Simulation summary

orthorhombic CdS (No. 59), (010) surface, 19.1 Å film / DFT (PBEsol) / electron affinity 4.5 eV [experiment: CdS (P63mc): electron affinity 4.5 eV]
tetragonal NaGaO2 (No. 122), (110) surface, 3.7 Å film / MS1 / electron affinity 2.0 eV
orthorhombic AgNO3 (No. 18), (001) surface, 5.1 Å film / DFT (PBEsol) / electron affinity 4.3 eV
BeCd4SSe4 (R3m), (11-20) surface, 8.2 Å film / N12-SX / electron affinity 3.7 eV
CaMg5As4 (P-3m1), (11-20) surface, 4.3 Å film / SG4 / electron affinity 3.2 eV
trigonal Be3ZnCd2Se3Te3 (No. 157), (10-10) surface, 18.3 Å film / DFT (PBEsol) / electron affinity 3.8 eV
InGaPSb (Cm), (010) surface, 6.3 Å film / HSE06 hybrid DFT / electron affinity 4.5 eV
Cd3Zn2S5, (100)-oriented film, about 8 Å thick ({110} on the underlying cubic axes), with Se for the outermost S / HSE06 hybrid DFT / electron affinity 3.6 eV
monoclinic Ni5O8 (No. 12), (100) surface, 4.5 Å film / r2SCAN+rVV10 (remark: not the ground state) / electron affinity 5.0 eV
orthorhombic MgInBr3 (No. 62), (010) surface, 5.9 Å film / HSE06 hybrid DFT / electron affinity 2.6 eV
orthorhombic InAl2NP2 (No. 44), (100) surface, 7.5 Å film / r2SCAN+D4 / electron affinity 3.8 eV
rhombohedral Cd3Hg2SeTe4 (No. 160), (11-20) surface, 9.1 Å film / DFT (PBEsol) / electron affinity 4.1 eV
trigonal Li2PdI6 (No. 162), freestanding sheet, 2 layers / mBEEF / electron affinity 5.4 eV
orthorhombic LaTaN2O (No. 26), (110) surface, 9.9 Å film / DFT (PBEsol) / electron affinity 3.9 eV
Be3ZnO4 (I-42m), (100) surface, 4.0 Å film / HISS (remark: doubtful: the cells may differ in a second way, such as a distortion that only some of them made, so their differences needn't come from the stated change) / electron affinity 5.1 eV
trigonal GeI2 (No. 164), freestanding sheet, 4 layers / HSE06 hybrid DFT / electron affinity 3.6 eV